* sapphire (aluminium oxide), Mo_i defect, charge +1, spin 1/2, about Ci symmetry, nucleus: O with 4 Al at 1.88 to 2.14 Å and 1 Mo at 2.12 Å, 2.12 Å from the atom with the most spin, mean of 2 alike: DD-PBE0 on HSE06 geometries isotropic part of the ¹⁷O hyperfine tensor 1.52 MHz, axial component of the ¹⁷O hyperfine tensor, (A∥ − A_iso)/2 -3.87 MHz, ¹⁷O NQCC 1.67 MHz, atomic spin population (Voronoi partitioning) 0.034 electrons
* Ga-Zn-O in the amorphous phase (Ga:Zn at. ratio 5:1), O atom (bonded to 3 Ga and 1 Zn; 2.90 Å from the defect) at an O vacancy holding two H (charge +2; as one H on metal and a hydroxyl; the missing O was bonded to 3 Ga; nearest metals Ga at 1.8 Å, Ga at 2.0 Å, Ga at 2.2 Å, Ga at 3.1 Å and Zn at 3.6 Å): LAK on r²SCAN geometries (remark: such values missed their lab check; a learned potential made the glass) C_Q (e²qQ/h) of ¹⁷O -1.93 MHz
* perovskite CaTiO3 with 2 Na for Ca and 1 O vacancy in 8 formula units, lowest arrangement found, stress-free, space group P1, pseudocubic axes a ≤ b ≤ c, single domain at 0 K and fixed strain: r²SCAN+rVV10 with PBEsol's Born charges and ε∞ (remark: this method missed its lab check; the perovskite cell's tilts and polarity may come from its cation order; the cell is polar, so this may be a frozen ferroelectric's response; its force constants are noisier than usual; r2SCAN+rVV10 overestimates undoped CaTiO3's permittivity) minimum principal static relative permittivity 54.5, second-largest principal static dielectric constant 93.6, maximum static dielectric eigenvalue ε_max 141
* beta-gallia in C2/m, #12, vanadium-on-Ga substitution, on the Ga site with 6 O neighbours at a mean 2.00 Å, net spin 0 μB at charge +2 and 1 μB at charge +1, in a metastable form at charge +2: hybrid DFT (HSE06) (remark: such barriers missed their lab check, and real ones can be far lower) ΔEb for electron capture, q = +2 (classical, from potential energy curves along the configuration coordinate) 0.78 eV, Marcus barrier height for electron trapping at the defect with charge +2 0.88 eV
* monolayer WS2 capped with amorphous HfO2, O atom (bonded to 2 Hf at 1.93 to 1.96 Å with an angle of 139°; 3.7 Å from the defect's centre; 6.6 Å into the amorphous HfO2 from the other interface) at an O vacancy (charge 0; 6.2 Å into the amorphous HfO2 from the interface) in a stack: PBEsol ΔSCF on HSE06+D3(BJ) geometries (remark: atoms' shifts narrowly missed their lab check; one small model of the interface) core-level shift (CLS) of O 1s from its mean binding energy inside the pristine (defect-free) amorphous HfO2 -0.58 eV, initial-state component of the O 1s binding-energy shift, referenced to the average peak position inside the pristine a-HfO2 -0.52 eV, final-state shift ΔEFS(O 1s) vs. the mean line inside a-HfO2 without the defect -0.06 eV
* monoclinic zirconium oxide in P21/c, #14, Cl_O–Sc_Zr, charge -1, spin 1/2, on the O site with 3 Zr at a mean 2.09 Å, about C1 symmetry, nucleus: Cl with 1 Sc at 2.40 Å, 2 Zr at 2.44 to 2.56 Å and 3 O at 2.69 to 2.74 Å, part of the defect, 2.44 Å from the atom with the most spin: hybrid DFT (HSE06) (remark: the isotropic part lacks core polarization; in a test radical the isotropic part was over 25% off the all-electron value) ³⁵Cl HFC tensor principal component (smallest in magnitude) -1.42 MHz, principal component of A(³⁵Cl) with the second-largest magnitude -2.31 MHz, ³⁵Cl principal hyperfine coupling constant of largest magnitude -3.04 MHz
* copper in Fm-3m, #225, decohesion at a (100) layer of interstitial fluorine atoms, 3.92 F per nm² or 1 per 4 primitive cells of the plane, neutral cell, cut between atomic planes 1.79 Å apart: RPBE on rescaled r²SCAN geometries (remark: not checked against measurements) change in work of separation per F solute atom vs. the undoped crystal, without surface relaxation -2.27 eV, maximum traction under rigid separation (estimated at the r2SCAN peak-traction opening) 9.71 GPa, relative change in peak traction compared with the pure crystal, estimated at the r2SCAN peak opening -46.8 %
* amorphous mixed oxide of indium, gallium and zinc in the atomic proportions 1:3:2, O atom (bonded to 2 Ga and 1 Zn; to 1 In, 2 Ga and 1 Zn without the defect; 3.48 Å from the defect) at an O vacancy (charge 0; the missing O was bonded to 2 In, 1 Ga and 1 Zn; nearest metals In at 1.8 Å, Zn at 1.9 Å, In at 2.3 Å, Zn at 3.2 Å and Ga at 3.2 Å): HSE06 on r²SCAN geometries (remark: such values missed their lab check; a learned potential made the glass; includes a lasting rearrangement of the glass) C_Q (e²qQ/h) of ¹⁷O 4.24 MHz
* step in which adsorbed cyclo[C(CH2)CHCCHCH] gives up H to the Al-terminated ZrAl3(110) surface of the D0_23 phase, leaving cyclo[C(CH2)CCCHCH]*: rev-vdW-DF2 stretched C-H bond length in the TS geometry (bond breaking) 1.73 angstrom, magnitude of the imaginary vibrational wavenumber at the saddle point, slab kept rigid 966 1/cm, Q_ads^TS (Bader, net) -3.04 e, ZPE(TS) − ZPE(reactant state) -0.15 eV
* amorphous In-Ga oxide (In:Ga = 1:2), O atom (bonded to 1 In and 2 Ga; 2.45 Å from the defect) at interstitial H (charge -1; as H on metal; nearest metals Ga at 1.6 Å, Ga at 2.0 Å, Ga at 2.9 Å, Ga at 3.0 Å and In at 3.1 Å): LAK on r²SCAN geometries (remark: such values missed their lab check; a learned potential made the glass; usually not the lowest form at this charge) C_Q (e²qQ/h) of ¹⁷O 4.62 MHz
* the reaction cyclo[CH(O)CHCHCH2CHCH]* + O* → cyclo[CH(O)CHCHCHCHCH]* + OH* on Rh(100): harmonic transition-state theory on RPBE//rev-vdW-DF2 (remark: a lower minimum than the products' lies just after the saddle) log10(k_rev/s⁻¹) at 300 °C, per site at unit coverages 1.0
* hydroxylated α-quartz SiO2(0001) surface with a geminal silanol density of 9.7 OH/nm², etch step (*O)2Si(OH)2 + HCl(g) + H2O(g) → (*O)2SiCl(OH) + H2O(g) + H2O(g) (HCl replacing OH, with H2O as the proton's relay), 1.44 nm² cell: rev-vdW-DF2//r²SCAN+rVV10 (remark: not checked against measurements; a proton is already shared or passed in the adsorbed state) total adsorption energy of both molecules before reaction, negative if bound -0.87 eV
* an O vacancy near the interface of amorphous Al2O3 on amorphous SiO2, 0.5 Å into the amorphous SiO2 from interface 1: DFT (r2SCAN) (remark: one site in one model; one charge is only metastable; the defect moves or rebonds away from this site; the same calculation in HSE06 missed its lab check) 0/-1 CTL referenced to the VBM of amorphous Al2O3 5.49 eV, 0/-2 CTL referenced to the VBM of amorphous Al2O3 4.46 eV
* beta-silicon nitride, B_Si–C_Si, net spin 1 μB at charge -2 and 0 μB at charge -3: DFT (r2SCAN) (remark: the pair isn't bound at some charges; one vibration describes it poorly; such barriers missed their lab check, and real ones can be far lower) ΔEb for electron capture, q = -2 (classical, from potential energy curves along the configuration coordinate) 0.64 eV, Marcus barrier height for electron trapping at the defect with charge -2 0.22 eV, Eb (Marcus), hole capture, q = -3 0.50 eV
* rutile (titania), Al_Ti defect, net spin 1 μB at charge 0 and 0 μB at charge -1: DD-r²SCAN (remark: depends on the cell's size; such values missed their lab check) vertical transition energy for radiative electron capture, initial charge state 0 1.62 eV
* transition state for acid hydrolysis of the W-O bond of WO2(OH)-OWO2OH (a WO3 cluster model) by H3O⁺ in water, 3 further explicit waters, etchant at 1 mol/L, hydrolysis; at this point: W-O breaks: ωB97M-V/SMD//B3LYP-D4 charge of the departing O atom in the intrinsic atomic orbital basis -0.68 e
* adsorbed SiH3SiHSiH3 on the Si-terminated (111) surface of C54-phase TiSi2 at a C6H6 precoverage of 1.7 nm⁻², 1.82 nm² cell: r²SCAN+rVV10//rev-vdW-DF2 (remark: the same calculation in rev-vdW-DF2 missed its lab check on clean surfaces; an adsorbate has partly split; the clean surface's cell may differ in width) ΔE_ads relative to the clean surface (positive = weaker adsorption) -0.04 eV
* MoCl4 adsorbed on Al-precovered Mo(110) with 14.3 Al atoms per nm², 1.12 nm² cell: RPBE//rev-vdW-DF2 (remark: the same calculation in rev-vdW-DF2 missed its lab check on clean surfaces; it may split as it lands; an adsorbed state may be short-lived) ΔE_ads relative to the clean surface (positive = weaker adsorption) 1.63 eV
* monoclinic hafnium dioxide, C_O–Li_i, charge 0, spin 1/2, on the O site with 4 Hf at a mean 2.20 Å, about C1 symmetry: DD-PBE0 on HSE06 geometries total net spin on carbon atoms 0.69 electrons, total net spin on hafnium atoms 0.12 electrons, total net spin on lithium atoms 0.00 electrons, total net spin on oxygen atoms 0.19 electrons
* c-boron nitride, O_N–S_N, charge +1, spin 1/2, about Cs symmetry, nucleus: N with 4 B at 1.53 to 1.58 Å, 4.0 Å from the atom with the most spin: r²SCAN on HSE06 geometries (remark: this charge is never the stable one; the sign means little, as η is near 1) e²Qq/h (¹⁴N) -0.42 MHz
* HZO in Pc, #7, N_O defect, on the O site with 2 Hf + 2 Zr neighbours at a mean 2.19 Å, net spin 1 μB at charge 0 and 0 μB at charge -1, in a metastable form at charge 0: HISS (remark: one charge is never the lowest (negative U); such values missed their lab check) FWHM at 0 K of the luminescence from electron capture by a centre of charge 0 0.56 eV
* monoclinic Hf0.5Zr0.5O2:(N,F) (P21/c, N on 1.56% and F on 1.56% of anion sites), stress-free, one quasi-random Hf16Zr16O62NF cell: DFT-LDA (remark: not checked against measurements) max(apc, bpc, cpc) 5.238 angstrom
* the reaction SiI2OH* → SiIOH* + I* on Mo/Si-terminated tetragonal MoSi2(110): RPBE//rev-vdW-DF2 activation energy (Ea) relative to the adsorbed reactant state 0.11 eV
* bare Ir(111), band of the antisymmetric N-C stretch of CH3 bonded to N (mixed with the rock of CH3 bonded to N; the 2nd highest in wavenumber of 3 such; one mode per cell) at the reacting site after the step Ti(NMe2)4 → Ti(NMe2)3* + NMe2*, 1.0 nm² cell: r²SCAN+rVV10 (remark: not checked against measurements; the product may have lower forms) out-of-plane IR intensity per cell 0.1 km/mol